Q: What does r2SCAN give for a Ga atom (neighbours O at 1.86, 1.89, 1.93, 1.94 and 2.30 Å; nearest metal Ga at 3.05 Å) in amorphous In-Ga oxide (In:Ga = 2:1) (defect-free, quenched sample 1) (remark: not checked against measurements; a learned potential made the glass)?
A: The initial-state Ga 1s binding-energy shift (relative to its element's mean in the defect-free film) is -0.14 eV.

Q: What does r2SCAN give for a Ga atom (bonded to 4 O; 3.41 Å from the defect) at an O vacancy holding one H (charge -1; as H on metal; the missing O was bonded to 2 In, 1 Ga and 1 Zn; nearest metals Zn at 1.9 Å, Ga at 2.0 Å, In at 2.6 Å, In at 2.8 Å and Ga at 3.2 Å) in reduced-density amorphous InGaZnO4 (ρ = 5.53 g cm⁻³) (remark: not checked against measurements; a learned potential made the glass; metals trap two of the electrons, and in HSE06 such forms are almost never as stable as charge +1; without the cell's charged background, about 0.2 eV higher per unit of positive charge; with the core hole its sign may differ)?
A: The initial-state Ga 1s binding-energy shift (relative to its element's mean in the defect-free film) is -0.06 eV and the initial-state Ga 1s binding-energy shift (relative to the same atom without the defect) is -0.21 eV.

Task: estimate the r2SCAN result for a Ga atom (neighbours O at 1.79, 1.87, 1.87, 2.03 and 2.22 Å; nearest metal Ga at 3.11 Å) in amorphous Ga-Zn-O with Ga:Zn = 5:1 (defect-free, quenched sample 1) (remark: not checked against measurements; a learned potential made the glass).
Answer: initial-state Ga 1s binding-energy shift (relative to its element's mean in the defect-free film) -0.40 eV

Task: estimate the r2SCAN result for a Ga atom (bonded to 4 O; 2.97 Å from the defect) at interstitial H (charge -1; as a hydroxyl; nearest metals In at 2.5 Å, In at 2.6 Å, In at 2.8 Å, Zn at 2.8 Å and Ga at 3.0 Å) in amorphous In-Ga-Zn oxide (In:Ga:Zn = 1:1:2) (remark: not checked against measurements; a learned potential made the glass; metals trap two of the electrons, and in HSE06 such forms are almost never as stable as charge +1; includes a lasting rearrangement of the glass; without the cell's charged background, about 0.2 eV higher per unit of positive charge; with the core hole its sign may differ).
Answer: initial-state Ga 1s binding-energy shift (relative to its element's mean in the defect-free film) -0.15 eV and initial-state Ga 1s binding-energy shift (relative to the same atom without the defect) -0.07 eV

Task: estimate the r2SCAN result for a Ga atom (bonded to 4 O; 3.40 Å from the defect) at interstitial H (charge +1; as a hydroxyl; nearest metals Ga at 2.5 Å, Ga at 2.6 Å, Ga at 2.9 Å, Ga at 3.0 Å and Ga at 3.3 Å) in amorphous Ga2O3 (remark: not checked against measurements; a learned potential made the glass; without the cell's charged background, about 0.2 eV higher per unit of positive charge; with the core hole its sign may differ).
Answer: initial-state Ga 1s binding-energy shift (relative to its element's mean in the defect-free film) 0.32 eV and initial-state Ga 1s binding-energy shift (relative to the same atom without the defect) 0.05 eV

Q: What does r2SCAN give for a Ga atom (neighbours O at 1.77, 1.86, 1.87 and 1.88 Å; nearest metal In at 2.76 Å; 2.41 Å from the defect) at an O vacancy (charge +2; the missing O was bonded to 2 In and 1 Ga; nearest metals In at 2.3 Å, Ga at 2.4 Å, In at 2.4 Å, In at 2.7 Å and Ga at 3.5 Å) in amorphous phase of In-Ga-Zn-O with 2:1:1 cation stoichiometry (remark: not checked against measurements; a learned potential made the glass; includes a lasting rearrangement of the glass; without the cell's charged background, about 0.2 eV higher per unit of positive charge; with the core hole its sign may differ)?
A: The initial-state Ga 1s binding-energy shift (relative to its element's mean in the defect-free film) is -0.09 eV and the initial-state Ga 1s binding-energy shift (relative to the same atom without the defect) is 0.21 eV.

Q: What does r2SCAN give for a Ga atom (bonded to 5 O; 3.67 Å from the defect) at interstitial H (charge +1; as a hydroxyl; nearest metals Ga at 2.5 Å, In at 2.5 Å, In at 2.5 Å, Zn at 2.7 Å and In at 3.3 Å) in amorphous phase of In-Ga-Zn-O with 4:1:1 cation stoichiometry (remark: not checked against measurements; a learned potential made the glass; without the cell's charged background, about 0.2 eV higher per unit of positive charge; with the core hole its sign may differ)?
A: The initial-state Ga 1s binding-energy shift (relative to its element's mean in the defect-free film) is -0.04 eV and the initial-state Ga 1s binding-energy shift (relative to the same atom without the defect) is 0.06 eV.

Task: estimate the r2SCAN result for a Ga atom (bonded to 4 O; 3.25 Å from the defect) at interstitial H (charge -1; as H on metal; nearest metals Ga at 1.7 Å, Ga at 1.8 Å, Ga at 3.2 Å, Ga at 3.3 Å and Ga at 3.6 Å) in amorphous Ga-Zn-O with Ga:Zn = 2:1 (remark: not checked against measurements; a learned potential made the glass; usually not the lowest form at this charge; includes a lasting rearrangement of the glass; without the cell's charged background, about 0.2 eV higher per unit of positive charge; with the core hole its sign may differ).
Answer: initial-state Ga 1s binding-energy shift (relative to its element's mean in the defect-free film) 0.18 eV and initial-state Ga 1s binding-energy shift (relative to the same atom without the defect) 0.11 eV

Task: estimate the r2SCAN result for a Ga atom (with a share of the trapped electrons; neighbours O at 1.86, 1.87 and 2.01 Å; nearest metal Ga at 2.38 Å; 4.33 Å from the defect) at an O vacancy holding one H (charge -1; as H on metal; the missing O was bonded to 3 Ga; nearest metals Ga at 1.8 Å, Ga at 1.9 Å, Ga at 2.3 Å, Zn at 3.1 Å and Zn at 3.2 Å) in amorphous Ga-Zn oxide (Ga:Zn = 1:1) (remark: not checked against measurements; a learned potential made the glass; metals trap two of the electrons, and in HSE06 such forms are almost never as stable as charge +1; without the cell's charged background, about 0.2 eV higher per unit of positive charge; with the core hole its sign may differ).
Answer: initial-state Ga 1s binding-energy shift (relative to its element's mean in the defect-free film) -0.03 eV and initial-state Ga 1s binding-energy shift (relative to the same atom without the defect) -0.39 eV

Q: What does r2SCAN give for a Ga atom (neighbours O at 1.84, 1.85, 1.90 and 1.90 Å; nearest metal In at 3.07 Å) in amorphous phase of In-Ga-Zn-O with 4:2:3 cation stoichiometry (defect-free, quenched sample 3) (remark: not checked against measurements; a learned potential made the glass)?
A: The initial-state Ga 1s binding-energy shift (relative to its element's mean in the defect-free film) is -0.03 eV.

Task: estimate the r2SCAN result for a Ga atom (bonded to 4 O; 3.94 Å from the defect) at an O vacancy holding one H (charge +1; as H on metal; the missing O was bonded to 4 In; nearest metals In at 2.0 Å, In at 2.4 Å, In at 2.5 Å, In at 2.6 Å and In at 3.2 Å) in amorphous In-Ga-O with In:Ga = 3:1 (remark: not checked against measurements; a learned potential made the glass; without the cell's charged background, about 0.2 eV higher per unit of positive charge; with the core hole its sign may differ).
Answer: initial-state Ga 1s binding-energy shift (relative to its element's mean in the defect-free film) -0.09 eV and initial-state Ga 1s binding-energy shift (relative to the same atom without the defect) 0.00 eV

Task: estimate the r2SCAN result for a Ga atom (bonded to 4 O; 3.42 Å from the defect) at an O vacancy holding two H (charge +2; as one H on metal and a hydroxyl; the missing O was bonded to 4 In; nearest metals In at 2.0 Å, In at 2.2 Å, In at 2.3 Å, In at 2.5 Å and Ga at 3.5 Å) in amorphous In-Ga-Zn oxide (In:Ga:Zn = 3:1:2) (remark: not checked against measurements; a learned potential made the glass; includes a lasting rearrangement of the glass; without the cell's charged background, about 0.2 eV higher per unit of positive charge; with the core hole its sign may differ).
Answer: initial-state Ga 1s binding-energy shift (relative to its element's mean in the defect-free film) 0.21 eV and initial-state Ga 1s binding-energy shift (relative to the same atom without the defect) 0.28 eV